formula & space group & theory & result \\
\hline
RbBiCrCl6 & C2 & HSE & calculated smallest direct band-gap energy Eg,dir 3.20 eV; calculated band gap with SOC 2.97 eV \\
TlCdPS4 & P21/m & r²SCAN+rVV10 & hole effective mass mh* at 18° from [001] 0.51 m_0; mh* (18° from a*) 0.94 m_0; mh* along b 2.1 m_0 \\
Li7W5O16 & P1 & r²SCAN+U & energy above hull (E_hull) 57 meV per atom; D_calc 6.94 g/cc \\
MgNi6In5 & Immm & r²SCAN & interband part of Im ε(ω) at a photon energy of 3 eV 8.2; interband part of Im ε(ω) at a photon energy of 5 eV 13 \\
Rh2O2F3 & C2/c & r²SCAN & bulk modulus B0 138 GPa \\
SrAgBi & P63/mmc & r²SCAN+rVV10 & volume-normalized absorption cross section of a small nanosphere in water (400–700 nm) 11 μm²/μm³; volume-normalized absorption cross section of a small nanosphere in water (700–1350 nm) 1.9 μm²/μm³ \\
HoNiGe2 & Cmcm & r²SCAN & Drude plasma energy ħΩ_p 4.58 eV; vF,rms 5.94 ×10⁵ m/s; interconnect figure of merit ρλ 15.1 ×10⁻¹⁶ Ω m²; minimum plasma frequency 3.55 eV; largest principal value of ωp 5.10 eV; resistivity–mean free path product along the best axis 12.7 ×10⁻¹⁶ Ω m² \\
C8H12Cd2O11 & P-1 & r²SCAN+rVV10 & C24 -18.0 GPa; C25 0.4 GPa; C26 -13.0 GPa; C34 -4.3 GPa; C35 -5.1 GPa; C36 -4.1 GPa \\
Sr2Pd2Bi3 & Cmcm & r²SCAN+rVV10 & distance between the nearest palladium and bismuth atoms 2.77 Å; distance between the nearest strontium and palladium atoms 3.15 Å; distance between the nearest strontium and bismuth atoms 3.37 Å \\
CaIrBr6 & C2/m & r²SCAN+rVV10 & valence-band effective DOS at 300 K 1.8e+20 cm⁻³; energy separation to the next valence band of the same spin 0.07 eV; absolute VBM↑–VBM↓ separation 0.18 eV \\
Ni2PtAu & P4/nmm & r²SCAN & atomic volume 13.6 A^3/atom \\
Pd15AuIn4 & P4/mmm & r²SCAN & PDOS(EF) of palladium 4d orbitals per eV per atom of Pd 0.75; PDOS(EF) of gold 5d orbitals per eV per atom of Au 0.12; PDOS(EF) of indium 5s orbitals per eV per atom of In 0.14; PDOS(EF) of indium 5p orbitals per eV per atom of In 0.13 \\
LaNiGa & C2/m & r²SCAN & C44 40.4 GPa; C55 21.8 GPa; C66 47.3 GPa; C15 17.0 GPa; C25 7.0 GPa; C35 -19.2 GPa \\
C6H4N2S2 & P21/c & r²SCAN+rVV10 & energy separation between the two highest valence bands 0.00 eV \\
NbWMo2 & Immm & r²SCAN & distance between the nearest tungsten and molybdenum atoms 2.74 Å; distance between the nearest niobium and tungsten atoms 2.77 Å \\
SiH3F & P21/c & r²SCAN+rVV10 & effective electron mass at 6° to the c direction 0.55 m_0; me* at 6° from the (100) plane normal 0.88 m_0; electron mass parallel to the b-axis 1.4 m_0 \\
K3Bi2(AsO4)3 & C2/c & r²SCAN & r2SCAN Eg w/o SOC 4.11 eV \\
Sc4MgRu3 & P4/mmm & r²SCAN & real part of the relative permittivity at 633 nm -0.93; absorptive part ε2 of the complex permittivity for 633 nm light 20 \\
La3Co & Pnma & r²SCAN & G-modulus 12.1 GPa; tensile modulus 32.0 GPa; Poisson's ratio σ 0.33; D_calc 6.59 g/cc; bulk modulus (K) 30.3 GPa; universal anisotropy factor AU 0.57 \\
Mg2CdO2(SO4) & P-1 & r²SCAN shifted to the HSE06 gap & refractive index at 589 nm in a direction 53° from the a axis 1.69; refractive index at 589 nm in a direction 49° from the b axis 1.71; refractive index at 589 nm in a direction 39° from the a axis 1.76 \\
TlC3H2Se & P-1 & r²SCAN & C24 1.0 GPa; C25 1.1 GPa; C26 -0.1 GPa; C34 6.0 GPa; C35 4.0 GPa; C36 2.4 GPa \\
C5H5Ag2Cl2NS & P21/c & r²SCAN+rVV10 shifted to the HSE06 gap & photon energy at which the direct absorption coefficient reaches 1 μm⁻¹ 2.78 eV; calculated absorption edge offset above Eg 0.02 eV; photon energy at which the direct absorption coefficient reaches 10 μm⁻¹ 2.78 eV; absorption coefficient at 589 nm from direct transitions 0.00 per μm; ideal solar cell efficiency for a 0.5 μm thick absorber with direct absorption only 7.4 % \\
Bi3InS6 & Cmc21 & r²SCAN+rVV10 & C11 91.3 GPa; C12 27.8 GPa; C13 53.0 GPa; C22 84.6 GPa; C23 38.4 GPa; C33 105 GPa \\
Ag6TiCl12 & R-3 & r²SCAN+rVV10 & atomic volume 22.9 A^3/atom \\